First-principles data

* ScNb3O6 in P63/mcm: DFT-r2SCAN cell volume per atom 12 Å³ per atom
* MnGaO3 in P-1, (001) surface plane: DFT-r2SCAN ionisation energy 5.3 eV
* Sr3Cl2F4 in I4/mmm: DFT-r2SCAN B0 59 GPa
* Mo4CrAs4 in I4/m: DFT-PBEsol net spin moment 0.0 μB/atom
* ordered Mg0.25Zn0.75Te in I-42m, point defect H_i: DFT-r2SCAN interstitial hydrogen binding energy -1.88 eV, relaxation volume Ω_rel of an interstitial hydrogen atom 14.9 Å3, M_tot(host cell + one H atom) − M_tot(host cell) 1 Bohr magnetons
* Mg2TeSe in I-42d, As on Se's site: r2SCAN, against HSE06's band edges donor ionization energy 2.70 eV, acceptor level above the VBM 1.14 eV, deepest defect energy level (above the VBM or below the CBM, whichever is closer) 1.14 eV, E_peak of the acceptor emission 1.62 eV, classical energy barrier to non-radiative capture at the defect 1.43 eV
* Mg(BF4)2 in P-3m1: r2SCAN+rVV10 net spin moment 0.0 μB/atom
* BaLa2MnO5 in I4/mcm, (102) surface plane: PET-MAD, on structures that it relaxed and DFT didn't (remark: on (102), nearest to Mn) dissociative adsorption barrier of gas-phase H2 (MLIP, on MLIP-relaxed structures) 0.23 eV
* Ti3B8O6N8 in P-3: DFT-r2SCAN cell volume per atom 10 Å³ per atom
* Rb3La3Ta4NbReO21 in P1: r2SCANh calculated band gap Eg 1.8 eV
* TiGeO3 in R-3: r2SCAN+U B0 37 GPa
* LiScSe2 in R-3m: DFT-HSE06 calculated Eg^dir 3.01 eV, calculated electronic band gap Eg with SOC included 1.85 eV
* Mo6C5 in P63/mmc: DFT-r2SCAN net spin moment 0.0 μB/atom
* chalcopyrite AgGaS2 in I-42d, (110) surface: r2SCAN+rVV10 ionisation potential from a semi-local functional 6.06 eV, semi-local DFT electron affinity (EA) 4.42 eV
* MgZnGeSeBrCl3 in P3m1, point defect S_Cl: r2SCAN+rVV10, against HSE06's band edges (remark: relaxed again to a c axis 6% shorter than its try's) acceptor level above the VBM 0.55 eV, deepest defect energy level (above the VBM or below the CBM, whichever is closer) 0.55 eV
* Co3Ni in P4/nmm: DFT-r2SCAN largest local moment 2.00 Bohr magnetons, spontaneous magnetization 1.70 T, absolute spin polarisation at the Fermi level 66 %, energy by which FM order is favored over the best competing order 16 meV per magnetic atom